First-principles data

At the r2SCAN level, SrCO3 (#11) shows an isochoric specific heat at 298 K of 0.553 J/(g K).

At the r2SCAN + spin-orbit coupling level, electrons in Ag2HgSiSe2S2 (C2) (remark: The undoped crystal's own electrons and holes change the coefficient by 10 μV/K or more up to 10¹⁸ per cm³ at 900 K, and the second set's often at heavier doping and lower temperature too. Those values hang on the gap, and on giving electrons and holes the same relaxation time. r2SCAN usually makes a gap too narrow. HSE06 gives these bands a gap of 1.25 eV) shows a Seebeck coefficient at 600 K (doping 1e+18 per cm³) of -362 μV/K, a Seebeck coefficient at 600 K (doping 1e+19 per cm³) of -181 μV/K and a Seebeck coefficient at 600 K (doping 1e+20 per cm³) of -71 μV/K.